Calculated properties

CoPdBr4 [#15]; r2SCAN+U+rVV10; formation energy per atom: -0.5 eV/atom
RaMnP2O7 [#2]; r2SCAN+U; ΔE_hull: 0.0 meV atom⁻¹; crystal density: 4.92 g/cc; energy of formation including the spin-orbit interaction: -2.775 eV/atom
KCe(NH2)4 [#15]; DFT (r2SCAN); computed E_g^dir: 0.55 eV
AcCrOTe2 [#12]; DFT (r2SCAN); minimum chromium–oxygen bond distance d_min: 2.06 angstrom; minimum actinium–oxygen bond distance d_min: 2.52 angstrom; minimum chromium–tellurium bond distance d_min: 2.75 angstrom
YAg2Zn2 [#139]; DFT (r2SCAN); real relative permittivity (n² − k²) at 633 nm: -13; imaginary part of the dielectric function at 633 nm: 6.7
Nb2Fe3Ge [P63/mmc]; DFT (r2SCAN); λ at the reflectance dip: 390 nm; reflectivity at the dip: 49 %
CaInAl [#62]; DFT (r2SCAN); reflectance at 450 nm: 63 %; reflectance at 550 nm: 61 %; reflectance at 633 nm: 56 %; reflectance at 650 nm: 56 %
C6H7NS [P-1]; r2SCAN+rVV10; formation energy per atom: 0.0 eV/atom
Mg6NiMnO8 [#123]; r2SCAN+U; m* of holes parallel to the (001) plane: 1.8 m₀
SbF5 (antimony(V) fluoride) [#15]; r2SCAN+rVV10; band gap pressure coefficient: -25.6 meV/GPa; computed derivative of the band gap with respect to ln V: 0.49 eV; computed rate of change of the minimum vertical gap with the natural logarithm of volume: 0.57 eV; bulk modulus B: 19.0 GPa
Mg3ZnO4 [#65]; DFT (r2SCAN); B/G: 1.51; longitudinal sound velocity: 8.53 km/s; shear wave velocity: 5.06 km/s; Debye velocity: 5.60 km/s; T_D: 790 K; κ_min: 2.3 W/m-K
FrK2F3 [#164]; DFT (r2SCAN); density of states effective mass for electrons: 0.44 m₀; CB effective density of states at room temperature: 7.4e+18 cm^-3; energy offset of the second conduction band from the first: 1.26 eV; m_h*: 20 m₀; hole DOS mass m_dh: 22 m₀; valence-band effective DOS at room temperature: 2.6e+21 cm^-3
rock-salt titanium(IV) carbide [#225]; DFT (r2SCAN); 3d orbital population per Ti atom (occupied states): 2.7; 2p orbital population per C atom (occupied states): 3.3; barycentre of the filled part of the C 2p band referenced to the Fermi energy: -3.04 eV
Y8Te3Se3S [#166]; r2SCAN+rVV10; minimum yttrium–sulfur bond distance d_min: 2.73 angstrom; minimum yttrium–selenium bond distance d_min: 2.80 angstrom; minimum yttrium–tellurium bond distance d_min: 3.06 angstrom
PdCu4Al5 [P4/mmm]; DFT (r2SCAN); CIE 1976 lightness: 87; CIELAB a*: -2; colour coordinate b*: 2; chroma in the CIE L*a*b* colour space: 3
Cu2NiAsO6 [#15]; r2SCAN+U; minimum arsenic–oxygen bond distance d_min: 1.72 angstrom; minimum nickel–oxygen bond distance d_min: 1.87 angstrom; minimum copper–oxygen bond distance d_min: 1.93 angstrom
Y2Te [#62]; hybrid DFT (HSE06); computed band gap E_g: 0.0 eV
V4GaC3 [#194]; DFT (r2SCAN); avg. Bader charge (V): 1.41 e; avg. Bader charge (Ga): -0.60 e; avg. Bader charge (C): -1.68 e
Pd8AuTe2 [#12]; DFT (r2SCAN); CIE 1976 lightness: 81; CIELAB a*: 1; colour coordinate b*: 1; chroma in the CIE L*a*b* colour space: 2
Cr2MnFe [#47]; DFT (r2SCAN); average Bader volume of Cr: 11.9 Å^3; average Bader volume of Mn: 12.1 Å^3; average Bader volume of Fe: 13.5 Å^3
ZrIrPdAl [#216]; DFT (r2SCAN); cell volume per atom: 16 Å^3/atom
C16H20CaO12P2 [P-1]; r2SCAN+rVV10; avg. Bader charge (Ca): 1.68 e; avg. Bader charge (H): 0.30 e; avg. Bader charge (C): 0.10 e; avg. Bader charge (P): 3.64 e; avg. Bader charge (O): -1.39 e
LaAsSe [I4/mmm]; r2SCAN+rVV10; reflectance at 450 nm: 27 %; reflectance at 550 nm: 27 %; reflectance at 633 nm: 49 %; reflectance at 650 nm: 51 %
La2GaSb4 [#115], 121Sb Mössbauer spectroscopy; r2SCAN+rVV10; mean isomer shift δ with respect to InSb: -0.23 mm/s